Within r²SCAN, SrPt2Sb2 in C2/m is found to have an orbital-resolved DOS at EF for Sr 4d (eV⁻¹ per Sr atom) of 0.34, an orbital-resolved DOS at EF for Pt 5d (eV⁻¹ per Pt atom) of 0.31, an orbital-resolved DOS at EF for Sb 5s (eV⁻¹ per Sb atom) of 0.038 and an orbital-resolved DOS at EF for Sb 5p (eV⁻¹ per Sb atom) of 0.35.
Within r²SCAN, Zr3CoNiRhAl3 in P-6 is found to have an unsigned quadrupole coupling constant (QCC) of Co of 97.8 MHz, a position of the highest-frequency peak in the cobalt NQR spectrum of 21.0 MHz, a Vzz at the Ni nucleus of 3.02 ×10²¹ V/m², a (Vxx − Vyy)/Vzz at the Ni site of 0.00, an unsigned quadrupole coupling constant (QCC) of Ni of 11.8 MHz and a position of the highest-frequency peak in the nickel NQR spectrum of 5.91 MHz.
Within r²SCAN, SrAg2PbF8 in Pmmm is found to have a volume per atom of 14.9 Å^3/atom.
Within r²SCAN+rVV10 shifted to the HSE06 gap, C14H18BrNO4S in P2_1 is found to have a direct absorption edge (α = 1 μm⁻¹) of 5.25 eV, a calculated absorption onset energy minus bandgap of 0.02 eV, a direct absorption edge (α = 10 μm⁻¹) of 5.25 eV, a linear absorption coefficient (direct transitions, 589 nm) of 0.00 per μm and a η_max of an ideal 0.5 μm thick solar cell (direct transitions only) of 0.0 %.
Within r²SCAN, LaNi3Ga in Imma is found to have a L* of 82, a CIELAB a* of -1, a colour coordinate b* of 7 and a CIELAB chroma C* of 7.
Within r²SCAN+rVV10, CsCu2AtCl2 in P2_1/m is found to have a formation energy of -1.02 eV atom⁻¹.
Within r²SCAN, Ba2Pd(PO4)2 in C2/m is found to have a 44 component of the elastic stiffness tensor in Voigt notation of 16.2 GPa, a 55 component of the elastic stiffness tensor in Voigt notation of 26.4 GPa, a 66 component of the elastic stiffness tensor in Voigt notation of 21.8 GPa, a 15 component of the elastic stiffness tensor in Voigt notation of 1.0 GPa, a 25 component of the elastic stiffness tensor in Voigt notation of 7.8 GPa and a 35 component of the elastic stiffness tensor in Voigt notation of -5.9 GPa.
NaPb2YBr8 in P2/m was studied in r²SCAN+rVV10 shifted to the HSE06 gap, where its direct absorption edge (α = 1 μm⁻¹) equals 4.06 eV, its calculated absorption onset energy minus bandgap equals 0.02 eV, its direct absorption edge (α = 10 μm⁻¹) equals 4.36 eV, its linear absorption coefficient (direct transitions, 589 nm) equals 0.00 per μm and its η_max of an ideal 0.5 μm thick solar cell (direct transitions only) equals 0.0 %.
Within r²SCAN, CeNpS4 in P4/mmm is found to have a formation energy relative to the convex hull of 49 meV atom⁻¹, a cohesive energy of 5.30 eV atom⁻¹, a crystallographic density Dx of 6.04 g/cm3 and a formation enthalpy with spin-orbit coupling of -1.936 eV atom⁻¹.
Ca3ZnGa in Cmcm was studied in r²SCAN, where its shortest Ca–Ga distance equals 3.12 angstrom and its shortest Ca–Zn distance equals 3.13 angstrom.
Y2Ru2Zn in C2/c was studied in r²SCAN, where its Vzz at the Zn nucleus equals -6.43 ×10²¹ V/m², its (Vxx − Vyy)/Vzz at the Zn site equals 0.42, its unsigned quadrupole coupling constant (QCC) of Zn equals 19.0 MHz and its position of the highest-frequency peak in the zinc NQR spectrum equals 5.51 MHz.
PrHoS3 in Cmcm was studied in r²SCAN, where its shortest Ho–S distance equals 2.65 angstrom and its shortest Pr–S distance equals 2.82 angstrom.